Calculated properties

DFT-PBE gives orthorhombic ordered Pb3WO5Br1.5Cl0.5 in Amm2, no. 38 (uniaxial [001] strain of +1%) a unit cell dimension a of 11.31 angstrom, a length of lattice vector b of 5.720 angstrom, a lattice constant c of 13.71 angstrom, a density ρ of 7.657 g/cc, an average distance from each atom to its closest neighbor of 2.276 angstrom and a shortest center-to-vertex distance in the W coordination polyhedron of 1.734 angstrom.

When unstrained V2O5 (rhombic, Pmmn) is measured, the density is 3.357 g/cm³ (291 K). PBE+D3(BJ) predicts that triclinic V2O5 in P-1, no. 2 ((100)-plane biaxial strain: +2%) has a unit cell dimension a of 4.178 angstrom, a length of lattice vector b of 6.711 angstrom, a lattice constant c of 6.826 angstrom, a density ρ of 3.262 g/cc, an average distance from each atom to its closest neighbor of 1.689 angstrom and a shortest center-to-vertex distance in the O coordination polyhedron of 1.599 angstrom.